{"compound": "CrCo2Os", "space_group": "Cmcm", "method": "DFT (r2SCAN)", "quadrupole coupling size (Co) [MHz]": 11.5, "highest NQR line (Co) [MHz]": 2.38}
{"compound": "Sr2LaSnSe5", "space_group": "Cmc21, no. 36", "method": "r2SCAN+rVV10", "calculated band gap with spin-orbit coupling [eV]": 0.00}
{"compound": "HfNb5C6", "space_group": "C2/m, no. 12", "method": "DFT (r2SCAN)", "plasma frequency [eV]": 5.83, "rms Fermi velocity [×10⁵ m/s]": 6.75, "resistivity times mean free path [×10⁻¹⁶ Ω m²]": 10.1, "lowest plasma frequency [eV]": 5.42, "highest plasma frequency [eV]": 6.04, "resistivity times mean free path along best axis [×10⁻¹⁶ Ω m²]": 9.46}
{"compound": "Y3IrPd2In3", "space_group": "P-62m, no. 189", "method": "DFT (r2SCAN)", "states at Fermi level with spin-orbit coupling [per eV per atom]": 0.72}
{"compound": "FeNi12Si3", "space_group": "P4/mmm, no. 123", "method": "DFT (r2SCAN)", "log moment slope with log volume": 0.65, "hydrostatic bulk modulus [GPa]": 231}
{"compound": "SrCo5P3", "space_group": "Cmcm, no. 63", "method": "DFT (r2SCAN)", "magnetic moment [μB/atom]": 0.00}
{"compound": "EuCu(SeO3)2", "space_group": "C2/c, no. 15", "method": "DFT (r2SCAN)", "magnetisation [T]": 0.47, "spin polarisation at Fermi level [%]": 100}
{"compound": "AlSbI6", "space_group": "C2/m", "method": "r2SCAN+rVV10", "quadrupole coupling size (Sb) [MHz]": 275, "highest NQR line (Sb) [MHz]": 76.7}